| Compound | Space group | Theory | Result |
|---|---|---|---|
| orthorhombic Ba2YInO5 | Ima2, No. 46 | hybrid DFT (HSE06) | calculated energy gap 3.4 eV |
| monoclinic NaSr2ReO6 | P21/c, No. 14 | DFT (r2SCAN) | mean atomic volume 13 A^3/atom |
| RbScSiO4 | P31c | DFT (r2SCAN) | calculated smallest direct gap 4.87 eV |
| triclinic MoNICl2 | P-1, No. 2 | r2SCAN+D4 | magnetic moment 0.0 μB per atom |
| triclinic Hf2TaVO6 | P-1, No. 2 | DFT (PBE) | magnetic moment 0.0 μB per atom |
| LiAgO2 | I4122 | DFT (r2SCAN) | crystallographic density Dx 5.26 g/cm3; ΔE vs. competing phases 35 meV atom⁻¹; atomization energy per atom 3.40 eV atom⁻¹ |
| trigonal PbB2O3F2 | P31m, No. 157 | DFT (PBE) | mean atomic volume 11 A^3/atom |
| rhombohedral La4Cu3ReO12 | R3m, No. 160 | hybrid DFT (HSE06) | HSE06 band gap 0.00 eV |